Calculated properties

Calculations on a 2D slab of BiSbSe₃ in Cm (2 layers) with PBE+D3(BJ) yield an average nearest-neighbor distance of 2.709 Å, a thickness t measured between outermost atomic centres of 16.16 Å and an average layer-to-layer distance of 9.193 Å.
Calculations on NiAs-type MoN(101̄0) surface in P6₃/mmc (7.5 Å film) with DFT-PBEsol yield an average nearest-neighbor distance of 2.106 Å, a z_max − z_min of the slab's atomic positions of 6.287 Å and a minimum distance between any two atoms of 2.086 Å.
Calculations on wurtzite InSb(101̄0) surface (12.1 Å film) with DFT-PBE yield an average nearest-neighbor distance of 2.844 Å, a z_max − z_min of the slab's atomic positions of 10.13 Å and a minimum distance between any two atoms of 2.792 Å.
Calculations on SnCu₃(0001) surface in P6₃/mmc (4.3 Å film) with DFT-r2SCAN yield an average nearest-neighbor distance of 2.586 Å, a z_max − z_min of the slab's atomic positions of 2.484 Å and a minimum distance between any two atoms of 2.524 Å.
With DFT-PBEsol, we obtain for TaScGe₄(110) surface in F222 (4.4 Å film) an average nearest-neighbor distance of 2.668 Å, a z_max − z_min of the slab's atomic positions of 2.898 Å and a minimum distance between any two atoms of 2.494 Å.
With DFT-PBE, we obtain for WAlGaO₆(100) surface in P4̄2₁m (4.6 Å film) an average nearest-neighbor distance of 1.810 Å, a z_max − z_min of the slab's atomic positions of 4.567 Å and a minimum distance between any two atoms of 1.772 Å.
With DFT-PBEsol, we obtain for wurtzite InAs(101̄0) surface (7.4 Å film) an average nearest-neighbor distance of 2.597 Å, a z_max − z_min of the slab's atomic positions of 5.606 Å and a minimum distance between any two atoms of 2.560 Å.
With DFT-r2SCAN, we obtain for MoBaS₄(001) surface in I4₁/a (4.1 Å film) an average nearest-neighbor distance of 2.353 Å, a z_max − z_min of the slab's atomic positions of 2.551 Å and a minimum distance between any two atoms of 2.193 Å.
Calculations on B1 PbS(110) surface (8.5 Å film) with DFT-PBE yield an average nearest-neighbor distance of 2.756 Å, a z_max − z_min of the slab's atomic positions of 6.443 Å and a minimum distance between any two atoms of 2.752 Å.
With DFT-PBEsol, we obtain for a sheet of Sn2ZrPtTe2S2Se4 an average nearest-neighbor distance of 2.556 Å, a thickness t measured between outermost atomic centres of 3.317 Å, a unit cell dimension a of 7.430 Å, a unit-cell parameter b of 13.23 Å, a mean Pt–neighbor distance (6 nearest neighbors) of 2.564 Å and a mean Zr–neighbor distance (6 nearest neighbors) of 2.735 Å.
Calculations on θ-Al₂O₃(100) surface in C2/m (5.8 Å film) with DFT-PBE yield an average nearest-neighbor distance of 1.799 Å, a z_max − z_min of the slab's atomic positions of 3.927 Å and a minimum distance between any two atoms of 1.780 Å.
Calculations on a 2D slab of Mo₄SSeTe₆ in Pm (2 layers) with PBE+D3(BJ) yield an average nearest-neighbor distance of 2.622 Å, a thickness t measured between outermost atomic centres of 23.45 Å and an average layer-to-layer distance of 13.11 Å.
With DFT-PBE, we obtain for the (010) surface of PtPdSi2 in Pmc21 (12.2 Å film) an average nearest-neighbor distance of 2.417 Å, a z_max − z_min of the slab's atomic positions of 10.93 Å and a minimum distance between any two atoms of 2.384 Å.
Calculations on Al₄GaAs₅(100) surface in Imm2 (8.1 Å film) with DFT-PBE yield an average nearest-neighbor distance of 2.459 Å, a z_max − z_min of the slab's atomic positions of 6.592 Å and a minimum distance between any two atoms of 2.445 Å.
With DFT-PBEsol, we obtain for MgCaTe₂(112̄0) surface in P3m1 (7.1 Å film) an average nearest-neighbor distance of 2.808 Å, a z_max − z_min of the slab's atomic positions of 5.252 Å and a minimum distance between any two atoms of 2.711 Å.
With DFT-PBEsol, we obtain for the (11-20) surface of AlB2-type ScB2 in P6/mmm (10.9 Å film) an average nearest-neighbor distance of 1.979 Å, a z_max − z_min of the slab's atomic positions of 9.538 Å and a minimum distance between any two atoms of 1.625 Å.
Calculations on cuprite Cu₂O(111) surface (5.0 Å film) with DFT-PBE yield an average nearest-neighbor distance of 1.848 Å, a z_max − z_min of the slab's atomic positions of 4.032 Å and a minimum distance between any two atoms of 1.824 Å.
Calculations on TiHfGe₂Si₂(110) surface in F222 (4.3 Å film) with DFT-r2SCAN yield an average nearest-neighbor distance of 2.568 Å, a z_max − z_min of the slab's atomic positions of 2.904 Å and a minimum distance between any two atoms of 2.464 Å.
With PBE+D3(BJ), we obtain for a 2D slab of CuBr₂ in C2/m (4 layers) an average nearest-neighbor distance of 2.415 Å, a thickness t measured between outermost atomic centres of 20.67 Å and an average layer-to-layer distance of 5.902 Å.
With DFT (LDA), we obtain for epsilon-TiO(101̄0) surface (15.6 Å film) an average nearest-neighbor distance of 1.987 Å, a z_max − z_min of the slab's atomic positions of 13.85 Å and a minimum distance between any two atoms of 1.943 Å.
With DFT-PBE, we obtain for GaLiO₂(110) surface in P4/mmm (6.4 Å film) an average nearest-neighbor distance of 1.931 Å, a z_max − z_min of the slab's atomic positions of 4.722 Å and a minimum distance between any two atoms of 1.924 Å.
With DFT-PBE, we obtain for CoFeB₂(010) surface in Amm2 (8.6 Å film) an average nearest-neighbor distance of 1.938 Å, a z_max − z_min of the slab's atomic positions of 7.088 Å and a minimum distance between any two atoms of 1.768 Å.
With DFT-PBEsol, we obtain for Bh PtCo(112̄0) surface (6.7 Å film) an average nearest-neighbor distance of 2.464 Å, a z_max − z_min of the slab's atomic positions of 5.309 Å and a minimum distance between any two atoms of 2.365 Å.
With DFT-PBEsol, we obtain for Fe₂VTi(110) surface in P4/mmm (8.1 Å film) (remark: doubtful) an average nearest-neighbor distance of 2.391 Å, a z_max − z_min of the slab's atomic positions of 6.429 Å and a minimum distance between any two atoms of 2.281 Å.